Simulation summary

formula & symmetry & system & functional & remark & result & measured \\
\hline
ordered SnS$_{1.5}$Se$_{0.5}$ & Pmc2$_{1}$ & uniaxial strain ε = +1% along [010] & PBE+D3(BJ) & - & volume 23.6 Å³ per atom & - \\
Sc$_{4}$InGaN$_{6}$ & Pm & - & r2SCAN & - & formation energy -1.43 eV per atom & - \\
ordered In$_{0.75}$Al$_{0.25}$N & R3m & under biaxial strain of -1% in the (10$\bar{1}$0) plane & PBEsol & - & lattice constant c 33.43 Å; density 6.314 g/cm³; mean distance to the nearest neighbour 2.043 Å; shortest distance from N to its first shell of neighbours 1.857 Å; longest distance from N to its first shell of neighbours 2.172 Å; strain normal to the (10-10) plane 0.898 % & - \\
copper gallium oxide (CuGaO$_{2}$) & I4mm & - & r²SCAN+D3(BJ) & - & lattice constant a 3.813 Å; lattice constant c 6.953 Å; density 5.430 g/cm³; mean distance to the nearest neighbour 1.971 Å; shortest distance from Cu to its first shell of neighbours 1.963 Å; longest distance from Cu to its first shell of neighbours 1.963 Å & CuGaO2 (R-3m): density 6.034 g/cm³ (X-ray) \\
ZrSnHf$_{2}$Si$_{4}$O$_{16}$ & Immm & under biaxial strain of -3.6% in the (001) plane & HSE06@PBE & - & computed smallest direct gap 4.308 eV & - \\
LaTi2AlO6 & Pmn21 & - & HSE06 & - & computed band gap 2.34 eV & - \\
wurtzite InAs & P63mc & - & r2SCAN & - & bulk modulus 59 GPa & InAs (zincblende, F-43m): bulk modulus 57.9 GPa \\
CsSnI2Br perovskite & P4/mmm & - & PBEsol & - & lattice constant a 6.180 Å; lattice constant c 5.752 Å; density 4.424 g/cm³; mean distance to the nearest neighbour 3.231 Å; shortest distance from I to its first shell of neighbours 3.090 Å; longest distance from I to its first shell of neighbours 3.090 Å & - \\
CdSnSe2 & R-3m & on the lattice of PbSnSe2 & PET-OMat-S (machine-learned potential) & - & lowest optical phonon at the zone centre (negative if imaginary) -63.39 cm⁻¹ & - \\
NiCu & Pm$\bar{3}$m & - & LDA & - & mean Fermi velocity 2.177 10⁵ m/s; largest spin moment on one atom 0.001 μB & - \\
tin dioxide (SnO$_{2}$) & P3$_{2}$21 & - & MACE-MPA-0 (machine-learned potential) & - & energy relative to the P6422 structure -47.24 meV/atom & - \\
AuCoAs$_{2}$ & P$\bar{3}$m1 & - & PBE & - & density of states within about 0.2 eV of the Fermi level 0.712 states/eV per atom; mean Fermi velocity 4.018 10⁵ m/s & - \\
ordered AlSb$_{0.25}$P$_{0.75}$ & P$\bar{4}$3m & - & GFN1-xTB (tight binding) & - & lowest optical phonon at the zone centre (negative if imaginary) 74.37 cm⁻¹ & - \\
Nb$_{2}$WMo$_{2}$ & R$\bar{3}$m & under biaxial strain of -1% in the (0001) plane & PBEsol & doubtful & energy relative to the unstrained cell 3.860 meV/atom & - \\
Fe7Mn & P-6m2 & - & MACE-MPA-0 (machine-learned potential) & - & lowest optical phonon at the zone centre (negative if imaginary) 57.64 cm⁻¹ & - \\
ordered Sn$_{0.5}$Ge$_{0.5}$O$_{2}$ & Cmmm & +2% biaxial strain in (001), no Poisson relaxation & HSE06@PBE & - & computed band gap 1.97 eV & - \\